Calculated properties

amorphous HfO2 with 6.7 OH/nm², trichloro(cyclopentadienyl)hafnium adsorbed on a full inhibitor layer of butanethiol (bound by BuSH + OH* → C4H9S* + H2O; 3.3 per nm²), less one molecule per cell,, cell footprint 1.19 nm², gas pressure set to 10 Pa / transition-state theory on HSE06-D3(BJ)//r2SCAN+rVV10 (remark: not checked against measurements; one patch of a glass that a learned potential made; with estimated vibrations) / log10 of the equilibrium site occupancy (fraction of sites) by the intact molecule at 250 °C, neglecting reactions: 0.0
TiN (100), bare, RuO4 adsorbed on a full inhibitor layer of benzaldehyde (bound by benzaldehyde → benzaldehyde*; 2.2 per nm²), cell footprint 1.78 nm², gas pressure set to 10 Pa / transition-state theory on rev-vdW-DF2//r2SCAN+rVV10 (remark: not checked against measurements; its electronic state is in doubt; with estimated vibrations) / log10 of the equilibrium site occupancy (fraction of sites) by the intact molecule at 250 °C, neglecting reactions: 0.0
clean W(110) surface, H2 adsorbed on a full inhibitor layer of octylphosphonic acid (bound by OctPO3H2 → PC8H18O3* + ½ H2; 5.4 per nm²), cell footprint 1.48 nm², gas pressure set to 10 Pa / transition-state theory on r2SCAN+rVV10 (remark: this method missed its lab check on layers' densities and losses) / log10 of the equilibrium site occupancy (fraction of sites) by the intact molecule at 250 °C, neglecting reactions: -8.9
bare Cu(111), (tert-butylimido)tris(dimethylamido)tantalum adsorbed on a full inhibitor layer of butanethiol (bound by BuSH → C4H9S* + ½ H2; 6.1 per nm²), less one molecule per cell,, 1.48 nm² cell, gas at 10 Pa / transition-state theory on rev-vdW-DF2//r2SCAN+rVV10 (remark: not checked against measurements; with estimated vibrations) / log10 of the equilibrium site occupancy (fraction of sites) by the intact molecule at 250 °C, neglecting reactions: -11.1
amorphous SiO2 with 4.1 OH per nm², H2O adsorbed on a full inhibitor layer of trimethoxy(phenyl)silane (bound by SiPh(OMe)3 + H* → SiC8H11O2* + CH4O; 2.1 per nm²), 1.45 nm² cell, gas at 10 Pa / transition-state theory on rev-vdW-DF2//r2SCAN+rVV10 (remark: r2SCAN+rVV10 missed its lab check on layers' densities and losses; one patch of a glass that a learned potential made; the slab has a lower form) / log10 of the equilibrium site occupancy (fraction of sites) by the intact molecule at 250 °C, neglecting reactions: -6.3
amorphous Al2O3 with 7.2 OH nm⁻² after the reaction O-H* + MoO2Br2 → O-MoO2Br* + HBr, H2 adsorbed, cell footprint 1.11 nm², gas pressure set to 10 Pa / transition-state theory on optB88-vdW//r2SCAN+rVV10 (remark: not checked against measurements; one patch of a glass that a learned potential made; the slab has a lower form) / log10 of the equilibrium site occupancy (fraction of sites) by the intact molecule at 250 °C, neglecting reactions: -7.6
clean Ru(0001) surface, tricarbonyl(trimethylenemethane)ruthenium adsorbed on a full inhibitor layer of (dimethylamino)dimethyl(3,3,3-trifluoropropyl)silane (bound by SiMe2(C2H4CF3)(NMe2) → SiC7H15NF3* + ½ H2; 1.9 per nm²), less one molecule per cell,, cell footprint 1.57 nm², gas pressure set to 10 Pa / transition-state theory on optB88-vdW//r2SCAN+rVV10 (remark: not checked against measurements; with estimated vibrations) / log10 of the equilibrium site occupancy (fraction of sites) by the intact molecule at 250 °C, neglecting reactions: -3.2